{"compound": "β-Ga2O3", "space_group": "C2/m", "system": "Al on Ga's site next to a vacancy of Ga, charge -1, spin 1, on the Ga site with 4 O at a mean 1.84 Å and the Ga site with 4 O at a mean 1.84 Å, about C2h symmetry, nucleus: Al with 6 O at 1.91 to 1.98 Å, part of the defect, 3.73 Å from the atom with the most spin", "method": "hybrid DFT (HSE06)", "remark": "the isotropic part lacks core polarization", "isotropic ²⁷Al hyperfine coupling a [MHz]": -0.61, "axial ²⁷Al hyperfine coupling b (A∥ = a + 2b) [MHz]": 0.40}
{"compound": "tetragonal hafnium silicate", "space_group": "I4₁/amd, no. 141", "system": "v_Si, charge -3, spin 1/2, about Cs symmetry, nucleus: Hf with 8 O at 1.97 to 2.42 Å, 2.13 Å from the atom with the most spin", "method": "hybrid DFT (HSE06)", "remark": "this charge is never the stable one", "net spin on the atom (in its Voronoi cell) [electrons]": -0.006, "net d spin on the atom (in its PAW sphere) [electrons]": -0.007}
{"compound": "the gas-phase oxidative addition Ir(acac)(CO) + N2H4 → Ir(acac)(NH2)2(CO)", "system": "acac: acetylacetonate", "method": "PBE0-D3(BJ)//ωB97X-D3(BJ)", "remark": "the same calculation in ωB97M-V missed its lab check on transition metals' reaction enthalpies", "reaction enthalpy at 298 K [kJ/mol]": -212.1}
{"compound": "reaction Rh(MeCp)* + H* → Rh* + MeCpH* on Rh(211)", "system": "MeCpH: 1-methylcyclopentadiene", "method": "harmonic transition-state theory on r2SCAN+rVV10//rev-vdW-DF2", "remark": "the same calculation in rev-vdW-DF2 missed its lab check on barriers; the saddle is only one stage's, and another may be higher; the barrier may be too low, as DFT didn't follow the whole path; DFT didn't follow the whole path; the slab's lower magnetic state isn't used", "log10 of the forward rate constant in s⁻¹ (200 °C, per site at unit coverages)": -5.0, "log10 of the forward rate constant in s⁻¹ (300 °C, per site at unit coverages)": -2.0, "log10 of the forward rate constant in s⁻¹ (400 °C, per site at unit coverages)": 0.1, "log10 of the backward rate constant in s⁻¹ (300 °C, per site at unit coverages)": 3.4}
{"compound": "amorphous InGaZnO_x (In/Ga/Zn molar ratio 2/3/1)", "system": "O atom (bonded to 1 In and 2 Ga at 1.84 to 2.16 Å), quenched sample no. 1, free of defects", "method": "r2SCAN with semicore states", "remark": "such values missed their lab check; a learned potential made the glass", "quadrupole coupling C_Q of ¹⁷O [MHz]": 4.75}
{"compound": "free-standing (001) slab of monoclinic (P21/c) ZrO₂ with 6 cation layers", "system": "2×1 surface cell, no adsorbates", "method": "HSE06 on r2SCAN+rVV10 geometries", "remark": "not checked against measurements; the k-mesh can miss a band edge", "electron affinity (from the bulk band edge, mean of both faces) [eV]": 3.85}
{"compound": "reaction CNH* → NH* + C* on Ni/Si-terminated NiSi(010) (axes b < a < c)", "method": "RPBE//rev-vdW-DF2", "activation barrier from the adsorbed reactant [eV]": 1.19}
{"compound": "hexagonal niobium disilicide", "space_group": "P6₂22, no. 180", "system": "Cu_Nb", "method": "RPBE + defect scattering theory", "remark": "not checked against measurements", "residual resistivity in the dilute limit (averaged over directions) [μΩ cm per at.%]": 83.0}
{"compound": "NH₃-assisted Al-O hydrolysis step in aqueous etching of Al₂O₃ (modeled by the Al(OH)₂(H₂O)-OAl(OH)₂(H₂O) cluster)", "system": "3 extra explicit H2O, [etchant] = 1 M, hydrolysis pathway", "method": "LC-ωPBE-D3(BJ)/SMD//B3LYP-D4", "remark": "this method missed its lab check; includes the metal's uptake of water; the metal may hold too few waters; forms with a further bridge, which can be much lower, were left out", "Gibbs energy of the reactant complex relative to the separated reactants (25 °C) [kJ/mol]": -37.1, "Gibbs energy of the transition state relative to the separated reactants (Al-O breaks, 25 °C) [kJ/mol]": 3.4, "Gibbs energy of the product complex relative to the separated reactants (25 °C) [kJ/mol]": -19.1}
{"compound": "cubic tungsten", "space_group": "Im3̄m, no. 229", "system": "Si solute–vacancy exchange jump into a neighboring W site, d = 2.74 Å, Δ(x, y, z) = (0.5, 0.5, 0.5) in fractional coordinates", "method": "LAK + a wind-force scattering model", "remark": "the same calculation in r2SCAN missed its lab check; its sign is often wrong in transition metals", "electron-wind coefficient K, the wind's effective charge times the resistivity (negative if pushed along the electron flow) (current along the jump) [μΩ cm]": 46}
{"compound": "decomposition of adsorbed CH₂CCCHCH₂CHC to adsorbed CCHCH₂CHC and adsorbed CH₂C on the Ir(111) surface", "method": "optB88-vdW//rev-vdW-DF2", "remark": "the same calculation in rev-vdW-DF2 missed its lab check", "activation barrier from the adsorbed reactant [eV]": 0.82}
{"compound": "zinc blende gallium phosphide", "system": "Cu_Ga, ground-state configuration in each charge state", "method": "DFT (r2SCAN)", "remark": "not checked against measurements", "relaxation volume (charge -1, Fermi level at the valence band top) [Å³]": -5.8, "relaxation volume (charge -1, Fermi level at the conduction band bottom) [Å³]": -2.8, "slope of the formation energy with tensile biaxial strain in the (001) plane (charge -1, Fermi level at the valence band top, minimum over orientations) [meV/%]": -24, "slope of the formation energy with tensile biaxial strain in the (001) plane (charge -1, Fermi level at the valence band top, maximum over orientations) [meV/%]": 67, "slope of the formation energy with tensile strain under uniaxial stress along [110] (charge -1, Fermi level at the valence band top, minimum over orientations) [meV/%]": -12, "slope of the formation energy with tensile strain under uniaxial stress along [110] (charge -1, Fermi level at the valence band top, maximum over orientations) [meV/%]": 33}
{"compound": "aqueous cleavage of the Si-H bond of Si(SiH3)(NH2)(OH)-H (a cluster model of silicon with nitrogen) by water", "system": "associative mechanism, in pure water, 3 extra water molecules treated explicitly", "method": "r2SCAN-D4/SMD//B3LYP-D4", "remark": "this method missed its lab check; the change with temperature is unreliable; probably overstates the barrier, as another protonated group would leave first", "log10 of the Eyring rate per bond in s⁻¹ (80 °C, in pure water)": 3.2, "log10 of the Eyring rate per bond in s⁻¹ (160 °C, in pure water)": 3.8}
{"compound": "cubic indium(III) oxide", "system": "Rh_In, at the 8a Wyckoff position with 6 O nearest neighbours, average distance 2.18 Å", "method": "hybrid DFT (HSE06)", "remark": "a charge may not be stable; the carriers may be the host's own", "highest stable charge [e]": 4}
{"compound": "the reaction cyclo[C(CH2CH3)(O)CHCHCHCH]* → CH3CH2C(O)CHCHCHCH* on Co(0001)", "method": "harmonic transition-state theory on optB88-vdW//rev-vdW-DF2", "remark": "the same calculation in rev-vdW-DF2 missed its lab check on barriers", "log10 of the forward rate constant in s⁻¹ (200 °C)": 8.7, "log10 of the forward rate constant in s⁻¹ (300 °C)": 9.5, "log10 of the forward rate constant in s⁻¹ (400 °C)": 10.0, "log10 of the backward rate constant in s⁻¹ (300 °C)": 6.8}
{"compound": "a Si dangling bond (backed by three Si) near the interface of SiO2 on Si0.75Ge0.25(001) strained to Si", "system": "0.8 Å into the Si0.75Ge0.25 from interface 2, total charge 0, reaction: Si• + HF → Si-F + H", "method": "r2SCAN + harmonic transition-state theory", "remark": "one path at one site in one model; the released atom ends up bonded, not free; only H's modes are counted; no tunnelling; not checked against measurements", "kinetic isotope effect on the forward rate, hydrogen over deuterium (at 125 °C)": 4.9, "kinetic isotope effect on the forward rate, hydrogen over deuterium (at 400 °C)": 2.6}
{"compound": "clean amorphous InGaZnO₄", "system": "surface O atom (bonded to Ga and In, and to In of the adsorbate; 0.8 Å below the adsorbate-free surface's top heavy atom; one of 2 alike) beside reacted InEt3 (split into C4H10In (on O) and C2H5 (on In)), adsorbed at an areal density of 0.86/nm²", "method": "r2SCAN on r2SCAN+rVV10 geometries", "remark": "one small patch, and a learned potential made the glass; other products may be lower", "Bader charge of O (ground state) [e]": -1.27, "Bader charge of O (with the core hole, counting its charge) [e]": -0.78, "range of the initial-state O 1s shifts over the like atoms (highest less lowest) [eV]": 0.13}
{"compound": "Ti", "space_group": "P63/mmc", "system": "randomly placed Si atoms on Ti sites, 6.2 per 100 lattice sites, atoms at rest, averaged over directions", "method": "PBEsol + Kubo-Greenwood", "remark": "not checked against measurements", "residual resistivity [μΩ cm]": 112, "residual resistivity per defect concentration [μΩ cm per % of sites]": 18}
{"compound": "dried a-SiO₂ with strained, exposed Si atoms and 1.4 free OH groups per nm²", "system": "Hf atom (in Br3Hf; bonded to 3 Br, and to 2 O of the surface) of reacted HfBr4 (split into Br3Hf (on O and Si) and Br (on Si)), adsorbed at an areal density of 0.69/nm²", "method": "PBEsol ΔSCF on r2SCAN+rVV10 geometries", "remark": "its lab check passed, but had no case like this; one small patch, and a learned potential made the glass; the surface is metastable, as it has a lower form; its calibration, in a metal, may not carry over; other products may be lower; less sure for a transition metal in a compound", "core-level Hf 4f7/2 binding energy (from the vacuum level of the adsorbate-free surface, calibrated to one measured line) [eV]": 22.39}
{"compound": "clean ruthenium (0001) versus OH-terminated amorphous SiO₂ (4.1 OH/nm²)", "system": "initial uptake of bis(ethylcyclopentadienyl)ruthenium after the inhibitor benzotriazole (100 Pa; a full layer wherever it stays), precursor partial pressure 10 Pa", "method": "transition-state theory on rev-vdW-DF2//r2SCAN+rVV10 (no better than guessing on published processes)", "remark": "this method missed its lab check on sticking probabilities; first steps on ideal surfaces, not a film's selectivity; one patch of a glass that a learned potential made; the slab has a lower form; this approach missed its lab check on selectivity; uptake on Ru(0001) may be too high; uptake on SiO2 is rough", "log10 of the uptake rate on Ru(0001) over that on SiO2 (150 °C)": 26.2, "log10 of the uptake rate on Ru(0001) over that on SiO2 (250 °C)": 22.4, "log10 of the uptake rate on Ru(0001) over that on SiO2 (350 °C)": 19.3}
{"compound": "CoCl2 adsorbed on Al/Co-terminated CoAl(110)", "method": "optB88-vdW//rev-vdW-DF2", "remark": "the same calculation in rev-vdW-DF2 missed its lab check on binding energies", "harmonic free energy of adsorption at 10 Pa (200 °C) [eV]": -1.61, "harmonic free energy of adsorption at 10 Pa (300 °C) [eV]": -1.35, "harmonic free energy of adsorption at 10 Pa (400 °C) [eV]": -1.08}
{"compound": "a 2-atom Sb cluster on bare TiN(111), ending in Ti", "system": "lowest flat-lying form", "method": "DFT (PBEsol)", "remark": "the slab's magnetism may be an artefact", "shortest Sb-Sb distance within the cluster [Å]": 3.35, "shortest distance to a surface Ti atom [Å]": 2.78, "net Bader charge on the cluster [e]": -1.59, "net Hirshfeld spin moment on the cluster [μB]": 0.0, "adhesion energy against the free cluster frozen in this shape (positive if bound) [eV]": 8.69}
{"compound": "amorphous In-Ga-Zn oxide (In:Ga:Zn = 10:1:1)", "system": "In atom (bonded to 5 O; to 4 O without the defect; 2.90 Å from the defect) at interstitial H (charge -1; as a hydroxyl; nearest metals In at 2.6 Å, In at 2.6 Å, In at 2.8 Å, In at 2.9 Å and In at 3.0 Å)", "method": "DFT (r2SCAN)", "remark": "such values missed their lab check, which had only other elements; a learned potential made the glass; it may ionize in a larger cell; metals trap two of the electrons, and in HSE06 such forms are almost never as stable as charge +1; includes a lasting rearrangement of the glass", "quadrupole coupling C_Q of ¹¹⁵In [MHz]": 101, "field-gradient asymmetry η": 0.41}
{"compound": "NiAs-type PtSb", "space_group": "P63/mmc", "system": "r2SCAN structure", "method": "r2SCAN + SOC + Boltzmann transport with a constant mean free path", "remark": "the same calculation in r2SCAN missed its lab check", "apparent carrier density from the size of the mean Hall coefficient at 295 K [×10²² cm⁻³]": 4.53, "Hall mobility at 295 K per nm of mean free path [cm²/(V s)]": 1.18}
{"compound": "interstitial hydrogen in amorphous indium gallium zinc oxide (In:Ga:Zn = 5:1:3)", "system": "EF at the CBM, referenced to ½H₂", "method": "DD-PBE0", "remark": "a learned potential made the glass; not checked against measurements; some of its traps are shallow in r2SCAN, and may ionise in a larger cell", "standard deviation over sites of the formation energy (charge -1) [eV]": 0.31}
{"compound": "fluorinated monoclinic HfO₂(1̄11) surface (18.3 F/nm²)", "system": "surface Hf atom (bonded to 4 F and 4 O; 2.3 Å below the adsorbate-free surface's top heavy atom) beside intact adsorbed EtOH, adsorbed at an areal density of 0.76/nm²", "method": "PBEsol ΔSCF on r2SCAN+rVV10 geometries", "remark": "its lab check passed, but had no case like this; the surface is metastable, as it has a lower form; a bond of the surface opens; less sure for a transition metal in a compound", "core-level Hf 4f7/2 binding-energy shift (relative to the substrate's own line) [eV]": 1.00}
{"compound": "SiH₂I₂ adsorbed on hydroxylated hexagonal La₂O₃(0001) with 10.0 OH per nm²", "system": "0.83 intact molecules per nm²", "method": "ωB97M-V//r2SCAN+rVV10", "remark": "not checked against measurements; partly dissociated, with a bond stretched by over 18%; distant slab atoms move, so it may depend on the cell's size; one of several forms of this termination; the surface is metastable, as it has a lower form; at best metastable, as a reacted form is lower in r2SCAN+rVV10; a bond of the surface opens", "adsorption energy (negative if bound) [eV]": -1.35}
{"compound": "SrPtSi", "space_group": "P213", "system": "r2SCAN structure", "method": "LAK + Boltzmann transport with a constant mean free path", "remark": "not checked against measurements", "transverse orbital magnetoresistance Δρ/ρ (averaged over three axes, with field times mean free path at 100 T nm) [%]": 0.99, "transverse orbital magnetoresistance Δρ/ρ (averaged over three axes, with field times mean free path at 1000 T nm) [%]": 44, "longitudinal orbital magnetoresistance Δρ/ρ (averaged over three axes, with field times mean free path at 100 T nm) [%]": 0.49, "longitudinal orbital magnetoresistance Δρ/ρ (averaged over three axes, with field times mean free path at 1000 T nm) [%]": 11}
{"compound": "amorphous Si4O5N2", "system": "one Xe atom, at one cell's bottleneck, in a ring of 6 Si, 3 N and 3 O atoms, centred 1.94 Å from the nearest atom of the undisturbed glass, closest contact Xe to Si 2.79 Å", "method": "r2SCAN+rVV10", "remark": "a learned potential made the glass", "length of the hop over the barrier [Å]": 6.0, "largest net move of an atom of the glass in the hop over the barrier [Å]": 0.7, "barrier of that single hop from its shallower side (at coarser settings) [eV]": 1.57, "barrier of that single hop from its deeper side (at coarser settings) [eV]": 2.97}
{"compound": "carbon in place of silicon close to where SiO₂ meets the polar surfaces of the 4H polytype of SiC", "system": "SiO₂ on carbon-face (0001̄) 4H-SiC, site in the SiC 3.8 Å away from interface 2, with 4 nearest-neighbour C", "method": "DFT (r2SCAN)", "remark": "one site in one model; its depth differs with its charge; the same calculation in HSE06 missed its lab check", "effective correlation energy U (charge 0) [eV]": 3.65}
{"compound": "5-layer stack of BN in Ab Ba Ab Ba Ab stacking", "system": "stacking notation starts at the bottom, capitals mark anions", "method": "HSE06-D3(BJ) on r2SCAN+rVV10 geometries", "remark": "not checked against measurements", "electrostatic potential step (vacuum above minus below) [mV]": 0.0, "out-of-plane 2D polarization (positive upward) [pC/m]": 0.000}
{"compound": "amorphous InGaZnO_x (In/Ga/Zn molar ratio 1/1/4)", "system": "In atom (bonded to 5 O and 1 H; to 5 O without the defect; 2.21 Å from the defect) at interstitial H (charge -1; as H on metal; nearest metals Ga at 1.6 Å, In at 2.2 Å, Zn at 2.5 Å, In at 3.4 Å and Ga at 3.5 Å)", "method": "DFT (r2SCAN)", "remark": "not checked against measurements; a learned potential made the glass; usually not the lowest form at this charge; includes a lasting rearrangement of the glass; without the cell's charged background, about 0.2 eV higher per unit of positive charge; with the core hole its sign may differ", "initial-state In 1s binding-energy shift (relative to its element's mean in the defect-free film) [eV]": -0.04, "initial-state In 1s binding-energy shift (relative to the same atom without the defect) [eV]": -0.06}